Within EAM (force field), Co5Cu [P-6m2, #187] is found to have a C44 of 59.62 GPa, a Hill-averaged Poisson ratio of 0.332, a longitudinal wave velocity of the polycrystalline aggregate of 5.410 km/s, a speed of sound (shear waves, polycrystal) of 2.712 km/s and a Debye temperature (elastic) of 404.4 K.

Within PET-OMat-S (machine-learned potential), Sc4FePd2Zn [R-3m, #166] is found to have a C44 of 38.58 GPa, a Hill-averaged Poisson ratio of 0.312, a longitudinal wave velocity of the polycrystalline aggregate of 4.858 km/s, a speed of sound (shear waves, polycrystal) of 2.539 km/s and a Debye temperature (elastic) of 325.0 K.

Ta4InSnC2 [P-6m2] was studied in PET-OMAD-S (machine-learned potential), where its C44 equals 91.59 GPa, its Hill-averaged Poisson ratio equals 0.313, its longitudinal wave velocity of the polycrystalline aggregate equals 4.503 km/s, its speed of sound (shear waves, polycrystal) equals 2.348 km/s and its Debye temperature (elastic) equals 314.9 K.

In3Ga3P2As4 [P3m1, #156] was studied in GGA-PBEsol, where its C44 equals 27.86 GPa, its Hill-averaged Poisson ratio equals 0.275, its empirically estimated Vickers hardness equals 5.095 GPa, its longitudinal wave velocity of the polycrystalline aggregate equals 4.585 km/s, its speed of sound (shear waves, polycrystal) equals 2.556 km/s and its Debye temperature (elastic) equals 291.6 K.

Within PET-OMat-S+D3(BJ) (machine-learned potential), LiHg2GaSe4 [I-4, #82] is found to have a C44 of 18.73 GPa, a Hill-averaged Poisson ratio of 0.347, a longitudinal wave velocity of the polycrystalline aggregate of 3.116 km/s, a speed of sound (shear waves, polycrystal) of 1.508 km/s and a Debye temperature (elastic) of 170.8 K.

Within PET-OMat-S (machine-learned potential), Ni3Bi [I4/mmm, #139] is found to have a C44 of 40.15 GPa, a Hill-averaged Poisson ratio of 0.387, a longitudinal wave velocity of the polycrystalline aggregate of 4.082 km/s, a speed of sound (shear waves, polycrystal) of 1.752 km/s and a Debye temperature (elastic) of 244.7 K.

MgLa2NbO6 [R-3, #148] was studied in PET-OMat-S (machine-learned potential), where its C44 equals 54.89 GPa, its Hill-averaged Poisson ratio equals 0.307, its longitudinal wave velocity of the polycrystalline aggregate equals 6.110 km/s, its speed of sound (shear waves, polycrystal) equals 3.223 km/s and its Debye temperature (elastic) equals 455.8 K.

Within SevenNet-0 (machine-learned potential), Y2NiAl4Ge2 [I4/mmm, #139] is found to have a C44 of 11.32 GPa, a Hill-averaged Poisson ratio of 0.388, a longitudinal wave velocity of the polycrystalline aggregate of 4.677 km/s, a speed of sound (shear waves, polycrystal) of 2.004 km/s and a Debye temperature (elastic) of 254.0 K.

Within PET-MAD-S 1.6 (machine-learned potential), MgHg3SeTe3 [P3m1, #156] is found to have a C44 of 9.08 GPa, a Hill-averaged Poisson ratio of 0.367, a longitudinal wave velocity of the polycrystalline aggregate of 2.846 km/s, a speed of sound (shear waves, polycrystal) of 1.305 km/s and a Debye temperature (elastic) of 135.5 K.

IrCu4Al5 [P4/mmm] was studied in PET-OMat-S (machine-learned potential) (remark: doubtful: it relaxed to a cell whose proportions differ from the given one's by over 8%), where its C44 equals 77.42 GPa and its Hill-averaged Poisson ratio equals 0.408.

Within MACE-MPA-0 (machine-learned potential), Rb2MgH4 [I4/mmm, #139] is found to have a C44 of 9.87 GPa, a Hill-averaged Poisson ratio of 0.258, a longitudinal wave velocity of the polycrystalline aggregate of 3.979 km/s, a speed of sound (shear waves, polycrystal) of 2.273 km/s and a Debye temperature (elastic) of 288.3 K.

Within MACE-MPA-0 (machine-learned potential), Mo2RhCo [P4/mmm, #123] is found to have a C44 of 147.7 GPa, a Hill-averaged Poisson ratio of 0.295, a longitudinal wave velocity of the polycrystalline aggregate of 6.352 km/s, a speed of sound (shear waves, polycrystal) of 3.425 km/s and a Debye temperature (elastic) of 473.5 K.

La3O [P6322] (on the lattice of Y3O) was studied in SevenNet-l3i5 (machine-learned potential), where its C44 equals 8.55 GPa, its Hill-averaged Poisson ratio equals 0.467, its longitudinal wave velocity of the polycrystalline aggregate equals 3.489 km/s, its speed of sound (shear waves, polycrystal) equals 0.875 km/s and its Debye temperature (elastic) equals 106.1 K.

Within PET-OMat-S (machine-learned potential), Cr8N [P42/mnm] is found to have a C44 of 104.3 GPa, a Hill-averaged Poisson ratio of 0.280, a longitudinal wave velocity of the polycrystalline aggregate of 6.966 km/s, a speed of sound (shear waves, polycrystal) of 3.848 km/s and a Debye temperature (elastic) of 573.8 K.

Within PET-MAD-S 1.6 (machine-learned potential), Zr5Si2C3 [R-3m, #166] is found to have a C44 of 118.8 GPa, a Hill-averaged Poisson ratio of 0.278, a longitudinal wave velocity of the polycrystalline aggregate of 6.768 km/s, a speed of sound (shear waves, polycrystal) of 3.754 km/s and a Debye temperature (elastic) of 497.3 K.

SrMg2Au2In2 [R-3m, #166] was studied in PET-MAD-S 1.6 (machine-learned potential), where its C44 equals 17.06 GPa, its Hill-averaged Poisson ratio equals 0.332, its longitudinal wave velocity of the polycrystalline aggregate equals 3.120 km/s, its speed of sound (shear waves, polycrystal) equals 1.563 km/s and its Debye temperature (elastic) equals 181.0 K.